Task: estimate the HSE06 on r2SCAN geometries result for substitutional Ga on the P site at the P-core 30° Shockley partial in cubic boron phosphide in F$\bar{4}$3m (Burgers vector 1/6⟨112⟩, line along ⟨110⟩, glide plane (111), core structure: glide set, with its core atoms paired along the line, one defect per 12.8 Å of line) (remark: not checked against measurements; includes the potential of a charged line, which depends on the cell).
Answer: Fermi level above the bulk VBM at which the defect at the core changes between charge states -1 and -2 0.83 eV

Task: estimate the HSE06 on r2SCAN geometries result for Si_As at the Al core of the 90° Shockley partial dislocation in cubic aluminum arsenide in F$\bar{4}$3m (Burgers vector 1/6⟨112⟩, line along ⟨110⟩, glide plane (111), core structure: glide set, with the double-period reconstruction, one defect per 16.1 Å of line) (remark: not checked against measurements; includes the potential of a charged line, which depends on the cell).
Answer: Fermi level above the bulk VBM at which the defect at the core changes between charge states +1 and -1 1.41 eV

Q: What does r²SCAN give for a vacancy on the Ga sublattice at the P core of the Lomer edge dislocation in cubic gallium phosphide in F$\bar{4}$3m (Burgers vector 1/2⟨110⟩, line along ⟨110⟩, glide plane (001), core structure: 5/7 ring, one defect per 15.4 Å of line) (remark: not checked against measurements; the crystal between the cell's cores is strongly sheared)?
A: The charge transition level ε(+3/+1) in the bulk, relative to the VBM is 0.11 eV, the charge transition level ε(+1/-2) in the bulk, relative to the VBM is 0.65 eV and the charge transition level ε(-2/-3) in the bulk, relative to the VBM is 0.90 eV.

Task: estimate the r²SCAN result for Sc_Si at the Si core of the basal-plane 30° Shockley partial dislocation in hexagonal silicon carbide in P6$_3$mc (4H polytype, Burgers vector 1/3⟨1-100⟩, line along ⟨11-20⟩, glide plane (0001), core structure: glide set, with its core atoms paired along the line, one defect per 12.3 Å of line) (remark: not checked against measurements).
Answer: Fermi level above the bulk VBM at which the defect at the core changes between charge states +1 and -1 1.00 eV and charge transition level ε(0/-1) in the bulk, relative to the VBM 0.23 eV

Task: estimate the r²SCAN result for Li_i at the 90° As-core Shockley partial in cubic gallium arsenide in F$\bar{4}$3m (Burgers vector 1/6⟨112⟩, line along ⟨110⟩, glide plane (111), core structure: glide set, with the double-period reconstruction, one defect per 16.0 Å of line) (remark: not checked against measurements; includes the potential of a charged line, which depends on the cell).
Answer: Fermi level above the bulk VBM at which the defect at the core changes between charge states +1 and -1 0.32 eV and Fermi level above the bulk VBM at which the defect at the core changes between charge states -1 and -3 0.37 eV

Task: estimate the r²SCAN result for substitutional Ta on the Si site at the 90° Shockley partial dislocation in cubic silicon in Fd$\bar{3}$m (Burgers vector 1/6⟨112⟩, line along ⟨110⟩, glide plane (111), core structure: glide set, with the single-period reconstruction, one defect per 15.4 Å of line) (remark: not checked against measurements).
Answer: Fermi level above the bulk VBM at which the defect at the core changes between charge states 0 and -1 0.41 eV, charge transition level ε(+1/0) in the bulk, relative to the VBM 0.15 eV and charge transition level ε(0/-1) in the bulk, relative to the VBM 0.51 eV

Task: estimate the r²SCAN result for the Se vacancy at the Se core of the 30° Shockley partial in ZnSe in F-43m (Burgers vector 1/6⟨112⟩, line along ⟨110⟩, glide plane (111), lowest core structure found, one defect per 16.0 Å of line) (remark: not checked against measurements).
Answer: charge transition level ε(+2/0) in the bulk, relative to the VBM 1.04 eV